compound & space group & functional & remark & result \\
\hline
NaSn(HPO$_{4}$)F & Pnma, No. 62 & r2SCAN+rVV10 & - & intralayer electron effective mass 0.81 m0; electron DOS effective mass 1.7 m0; effective conduction band density of states (300 K) 5.7e+19 cm⁻³; energy separation to the next conduction band 0.00 eV; effective mass of holes 1.2 m0; hole eff. mass (in-plane) 0.80 m0 \\
Ta$_{3}$IrN & Cmcm, No. 63 & r²SCAN & - & single-crystal elastic constant C11 426 GPa; single-crystal elastic constant C12 221 GPa; single-crystal elastic constant C13 209 GPa; single-crystal elastic constant C22 413 GPa; single-crystal elastic constant C23 223 GPa; single-crystal elastic constant C33 461 GPa \\
VWSe$_{4}$ & P-6m2, No. 187 & r2SCAN+rVV10 & - & B$_{0}$ 47 GPa \\
MgNi$_{4}$In$_{8}$ & I4/mmm, No. 139 & r²SCAN & metallic, and in good metals electrons carry most of the heat & bulk/shear modulus ratio 3.04; v$_{l}$ 3.99 km s⁻¹; S-wave velocity V$_{S}$ 1.91 km s⁻¹; average elastic wave velocity v$_{m}$ 2.15 km s⁻¹; Debye temperature 242 K; minimum lattice thermal conductivity κ$_{min}$ 0.62 W m⁻¹ K⁻¹ \\